MgNiGa6 (R-3m); r2SCAN meta-GGA; bare plasma frequency ωpl 5.62 eV; root-mean-square Fermi velocity 8.52 ×10⁵ m/s; ρ0λ product 14.4 ×10⁻¹⁶ Ω m²; smallest intraband plasma frequency 5.53 eV; maximum plasma frequency 5.66 eV; ρ × λ (best axis) 14.1 ×10⁻¹⁶ Ω m²
CuAu4Zn5 (P4/mmm); r2SCAN meta-GGA; unscreened free-electron (Drude) plasma energy 8.52 eV; minimum unscreened plasma energy over polarizations 8.01 eV; first (lowest) plasmon energy 11.79 eV; −ε1/ε2 at 633 nm 1.4; percentage of solar radiation absorbed by an opaque slab 19 %; visible light transmittance of a 10 nm film 31 %
V3Ni4P4 (Pm); r2SCAN meta-GGA; average QTAIM atomic volume of V 9.4 Å^3; average QTAIM atomic volume of Ni 10.9 Å^3; average QTAIM atomic volume of P 16.0 Å^3
CeAu2Ge2 (C2/m); r2SCAN meta-GGA; number of electrons in occupied 4s states per Ge atom 1.4; occupied Ge 4s band center relative to the Fermi level -9.13 eV; number of electrons in occupied 4p states per Ge atom 3.0; occupied Ge 4p band center relative to the Fermi level -3.72 eV
Y2TiIr4Si3 (P-4m2); r2SCAN meta-GGA; real part ε1 of the complex permittivity for 633 nm light 8.8; absorptive part ε2 of the complex permittivity for 633 nm light 15
Ba2Au5Zn5 (Amm2); r2SCAN meta-GGA; imaginary part of the dielectric constant due to interband transitions at 3 eV 9.5; imaginary part of the dielectric constant due to interband transitions at 5 eV 5.2
Mg3CuAg2 (P4/mmm); r2SCAN meta-GGA; ΔEf -0.16 eV/atom
Tl2HgBr4 (C2/m); r²SCAN+rVV10; occupied Br 4p band center relative to the valence band maximum -1.66 eV
MgCrSiO5 (C2/c); r²SCAN+U; me* at 6° from c 0.54 mₑ; effective electron mass at 6° to the a* axis 1.4 mₑ
C12H10CrO6 (P21); r²SCAN+rVV10 shifted to the HSE06 gap; photon energy hν at the 1 per micron onset of direct absorption 3.25 eV; calculated onset–gap separation (E_onset − E_gap) 0.04 eV; photon energy hν at the 10 per micron onset of direct absorption 3.27 eV; direct absorption coefficient at 589 nm 0.00 per μm; ideal solar cell efficiency for a 0.5 μm thick absorber with direct absorption only 1.7 %
SrInAlGe2 (P3m1); r2SCAN meta-GGA; number of electrons in occupied 4s states per Ge atom 1.4; occupied Ge 4s band center relative to the Fermi level -8.58 eV; number of electrons in occupied 4p states per Ge atom 3.4; occupied Ge 4p band center relative to the Fermi level -2.72 eV
Ca2AsP (P-6m2); r²SCAN+rVV10; convex hull distance ΔE_hull 34 meV atom⁻¹; cohesive energy 4.02 eV/atom; density 3.09 g/cm3